Simulation summary

According to r²SCAN, PNbO4 (space group Cmmm) has a formation enthalpy of -2.2 eV atom⁻¹.
According to GGA-PBE, rutile germanium oxide (space group P4_2/mnm) (remark: doubtful) has a ΔE (vs. P41212 phase) of 1.78 meV/atom.
At the GGA-PBE level, NiCuIn2 (space group P2/m) (remark: doubtful: it includes the strain energy of another functional's geometry) shows a formation enthalpy of -0.1 eV atom⁻¹.
At the GLLB-SC level, Be3Zn3S4Se2 (space group Cm) (under uniaxial strain of +1% in the [001] direction) shows a calculated band gap Eg of 4.4 eV.
According to GGA-PBE, γ-elemental iron (remark: not the ground state) has a K0 of 212 GPa. Measurements on it find a bulk modulus of 127 GPa (fcc, zero-pressure value from linear pressure fit, synchrotron X-ray diffraction).
According to B3LYP, Ge2N2O (space group Cmc21) has a calculated lowest direct band-gap energy E_dir of 4.547 eV.
According to MACE-MPA-0 (machine-learned potential), BaSr2Nb3O9 (space group P4/mmm) has an elastic constant C44 of 54.03 GPa, a Poisson's ratio (Voigt–Reuss–Hill average) of 0.307, an aggregate compressional wave velocity VP of 6.694 km s⁻¹, a transverse elastic wave velocity in the polycrystal of 3.534 km s⁻¹ and an elastic-constant Debye temperature TD of 490.4 K.
According to DFT-LDA, ScAlAs2 (space group P3m1) has an elastic-constant Debye temperature TD of 225.3 K.
According to HSE06@PBE, AlB3P4 (space group Imm2) has a calculated band gap Eg of 1.1 eV.
At the MACE-MPA-0 (machine-learned potential) level, Mn2AlGa2 (space group Cmmm) (remark: without LO-TO splitting) shows a highest-frequency Γ mode without LO–TO splitting of 289 1/cm.
At the GGA-PBEsol level, trilithium phosphide (space group P6/mmm) shows an electron effective mass m* of 0.38 m₀.
At the GGA-PBEsol level, rock salt caesium chloride (space group Fm-3m) shows a direction-averaged optical dielectric constant of 2.501, a static refractive index n(0) averaged over directions of 1.581 and a birefringence (ne − no) of 0.000. Experiment gives it a refractive index of 1.534 (B1, at 589 nm, high-temperature form). Experiment gives CsCl (Pm-3m) an electronic permittivity of 2.67 (low temperature).
According to HSE06@PBE, GeSiO4 (space group Cmmm) has a calculated band gap Eg of 5.0 eV.
According to GGA-PBE, cubic perovskite lanthanum aluminum oxide ((001)-plane biaxial strain: +0.8%) has a strain energy of 1.335 meV/atom and an average in-plane stress (σxx + σyy)/2 (tensile > 0) of 2.772 GPa.
At the DFT-LDA level, GeSi2O6 (space group C2) shows an atomic volume of 12 Å^3/atom.
According to PET-OMat-S (machine-learned potential), B1 sodium hydride (under uniaxial strain of -2.4% in the [001] direction) has a strain energy of 1.058 meV/atom and an axial stress under uniaxial loading (tensile positive) of -1.046 GPa.
According to AM05, HfNiSi2 (space group Pmn2_1) has an atomic volume of 14 Å^3/atom.
At the PBE+U level, Li3NiIrO5 (space group P-1) shows a calculated band gap on the k-point mesh, which may exceed the true gap (0 if below 0.1 eV) of 0.30 eV.
According to DFT-LDA, B4NAsSb2 (space group R3m) has an atomic volume of 14 Å^3/atom.
According to SevenNet-0 (machine-learned potential), Cu (space group Fm-3m) has a GH of 37.86 GPa, a VRH-averaged elastic modulus E of 104.4 GPa, an elastic constant C11 of 175.9 GPa, an elastic constant C12 of 126.6 GPa and an elastic constant C44 of 50.52 GPa. Measurements on it find a shear modulus of 48.3 GPa (293 K, 99.9% purity), a Young's modulus of 129.8 GPa (298 K, OFHC grade), a C11 of 168.3 GPa (fcc), a C12 of 121 GPa (single crystal, 300 K) and a C44 of 75.4 GPa (single crystal, 298 K, adiabatic).
At the GGA-PBE level, Co2CS (space group Pmn2_1) shows a crystallographic density Dx of 6.070 g/cm³, a ⟨dNN⟩ of 1.964 angstrom, a lattice parameter a of 2.766 angstrom, a b lattice parameter of 6.187 angstrom, a lattice parameter c of 5.178 angstrom and a mean distance d_avg of the 4 nearest atoms from the S site of 2.260 angstrom.
According to GGA-PBEsol, NaNO2 (space group Imm2) (+3% shear strain between [001] and [100]) has a ⟨dNN⟩ of 1.565 angstrom, a minimum first-shell distance around O of 1.267 angstrom and a d_max from O to its first coordination shell of 1.267 angstrom.
At the DFT-LDA level, Ga2Al4N3Sb3 (space group P3m1) (remark: doubtful: it includes the strain energy of another functional's geometry) shows a formation enthalpy of -0.5 eV atom⁻¹.
According to GGA-PBE, CsO3Cl (space group Pmn2_1) ((100)-plane biaxial strain: +4.5%) (remark: doubtful) has a harmonic average of the effective mass of holes over crystal directions of 8.617 m₀.